DFT results

r²SCAN run on yttrium gallium germanide (Y5Ga2Ge) (I4/mcm) finished: colour CIELAB (L*) = 72, colour CIELAB (a*) = 8, colour CIELAB (b*) = 9, colour CIELAB (C*) = 12
r²SCAN run on Ba-Sr-Rh-Sn compound BaSrRh4Sn2 (P-6m2) finished: colour CIELAB (L*) = 74, colour CIELAB (a*) = 4, colour CIELAB (b*) = -1, colour CIELAB (C*) = 4
r²SCAN run on Cr-Pt compound Cr5Pt3 (Cmmm) finished: colour CIELAB (L*) = 78, colour CIELAB (a*) = 0.00, colour CIELAB (b*) = -5, colour CIELAB (C*) = 5
r²SCAN run on Ca-Mg-Pd-Ga compound Ca2MgPd5Ga2 (P4/mbm) finished: colour CIELAB (L*) = 82, colour CIELAB (a*) = -1, colour CIELAB (b*) = 5, colour CIELAB (C*) = 5
r²SCAN run on MgNiIr2B (P4/mmm) finished: colour CIELAB (L*) = 76, colour CIELAB (a*) = 1, colour CIELAB (b*) = -1, colour CIELAB (C*) = 2
r²SCAN run on Ni-Rh-Zn compound Ni5RhZn6 (Cmmm) finished: colour CIELAB (L*) = 81, colour CIELAB (a*) = -1, colour CIELAB (b*) = 9, colour CIELAB (C*) = 9
r²SCAN run on Mg-Au-Sn compound Mg2Au6Sn (C2/m) finished: colour CIELAB (L*) = 89, colour CIELAB (a*) = 0.00, colour CIELAB (b*) = 4, colour CIELAB (C*) = 4
r²SCAN run on NaTl-type LiZn (Fd-3m) finished: colour CIELAB (L*) = 96, colour CIELAB (a*) = -3, colour CIELAB (b*) = 11, colour CIELAB (C*) = 11
r²SCAN run on hafnium tin boride (Hf2SnB) (R-3m) finished: colour CIELAB (L*) = 77, colour CIELAB (a*) = 2, colour CIELAB (b*) = -1, colour CIELAB (C*) = 2
r²SCAN run on Pd8GeBi2 (Immm) finished: colour CIELAB (L*) = 79, colour CIELAB (a*) = -1, colour CIELAB (b*) = 8, colour CIELAB (C*) = 8
r²SCAN run on Li-Mg-Cd compound LiMgCd6 (P-6m2) finished: colour CIELAB (L*) = 93, colour CIELAB (a*) = 1, colour CIELAB (b*) = -1, colour CIELAB (C*) = 1
r2SCAN+rVV10 run on silver selenide (AgSe2) (C2/m) finished: colour CIELAB (L*) = 65, colour CIELAB (a*) = 7, colour CIELAB (b*) = 11, colour CIELAB (C*) = 13
r²SCAN run on Ti-Pd-Sn compound TiPd5Sn (P4/mmm) finished: colour CIELAB (L*) = 86, colour CIELAB (a*) = 0.00, colour CIELAB (b*) = 4, colour CIELAB (C*) = 4
r²SCAN run on Rh-Ir compound Rh4Ir5 (I4/mmm) finished: colour CIELAB (L*) = 91, colour CIELAB (a*) = -1, colour CIELAB (b*) = 1, colour CIELAB (C*) = 1
r²SCAN run on CuHf4N3 (R-3m) finished: colour CIELAB (L*) = 81, colour CIELAB (a*) = 6, colour CIELAB (b*) = -4, colour CIELAB (C*) = 7
r²SCAN run on TiTa5 (P21/m) finished: colour CIELAB (L*) = 70, colour CIELAB (a*) = 14, colour CIELAB (b*) = -1, colour CIELAB (C*) = 14
r²SCAN run on Y-Pd-Cu-Ga compound YPdCu2Ga4 (R-3m) finished: colour CIELAB (L*) = 78, colour CIELAB (a*) = -1, colour CIELAB (b*) = 1, colour CIELAB (C*) = 1
r²SCAN run on Mo5B2P (I4/mcm) finished: colour CIELAB (L*) = 83, colour CIELAB (a*) = 4, colour CIELAB (b*) = 9, colour CIELAB (C*) = 10
r²SCAN run on Mg-Ir-Zn compound MgIr2Zn6 (R-3m) finished: colour CIELAB (L*) = 72, colour CIELAB (a*) = 7, colour CIELAB (b*) = 2, colour CIELAB (C*) = 7
r²SCAN run on La-Ir-Pt-Al compound La2IrPt3Al4 (P-4m2) finished: colour CIELAB (L*) = 78, colour CIELAB (a*) = 0.00, colour CIELAB (b*) = 3, colour CIELAB (C*) = 3
r²SCAN run on Sc-Ru compound Sc3Ru (Pnma) finished: colour CIELAB (L*) = 77, colour CIELAB (a*) = -1, colour CIELAB (b*) = -1, colour CIELAB (C*) = 1
r²SCAN run on praseodymium nickel antimonide (PrNiSb2) (P4/nmm) finished: colour CIELAB (L*) = 73, colour CIELAB (a*) = 2, colour CIELAB (b*) = -5, colour CIELAB (C*) = 5
r²SCAN run on Y3Co4B4N3 (I4/mmm) finished: colour CIELAB (L*) = 72, colour CIELAB (a*) = 0.00, colour CIELAB (b*) = 2, colour CIELAB (C*) = 2
r²SCAN run on Mg-Au-Ga compound Mg6AuGa (I4/mmm) finished: colour CIELAB (L*) = 93, colour CIELAB (a*) = 1, colour CIELAB (b*) = 1, colour CIELAB (C*) = 1
r²SCAN run on La-Pd-In compound La4PdIn12 (Im-3m) finished: colour CIELAB (L*) = 86, colour CIELAB (a*) = 0.00, colour CIELAB (b*) = 5, colour CIELAB (C*) = 5
r²SCAN run on strontium palladium platinum arsenide (Sr2Pd3PtAs4) (P-4m2) finished: colour CIELAB (L*) = 77, colour CIELAB (a*) = 1, colour CIELAB (b*) = 24, colour CIELAB (C*) = 24
r²SCAN run on Ba-Ca-Sn compound BaCaSn (P-62m) finished: colour CIELAB (L*) = 75, colour CIELAB (a*) = 1, colour CIELAB (b*) = 9, colour CIELAB (C*) = 9
r²SCAN run on Au-Zn-Ga compound Au4ZnGa2 (R-3m) finished: colour CIELAB (L*) = 86, colour CIELAB (a*) = 3, colour CIELAB (b*) = -2, colour CIELAB (C*) = 3
r²SCAN run on zirconium ruthenium aluminum boride (Zr2Ru5AlB2) (P4/mbm) finished: colour CIELAB (L*) = 74, colour CIELAB (a*) = 0.00, colour CIELAB (b*) = -2, colour CIELAB (C*) = 2
r²SCAN run on Zr-Fe-Au compound ZrFe4Au (F-43m) finished: colour CIELAB (L*) = 81, colour CIELAB (a*) = -1, colour CIELAB (b*) = 6, colour CIELAB (C*) = 6
r2SCAN+rVV10 run on Ac3GeSe2 (Immm) finished: colour CIELAB (L*) = 57, colour CIELAB (a*) = 1, colour CIELAB (b*) = -1, colour CIELAB (C*) = 1
r²SCAN run on hafnium zirconium tin carbide (HfZr3Sn2C2) (P3m1) finished: colour CIELAB (L*) = 75, colour CIELAB (a*) = 0.00, colour CIELAB (b*) = -2, colour CIELAB (C*) = 2